B2AsP (Cm, #8)
functional: DFT-PBEsol
volume per atom: 13 Å^3/atom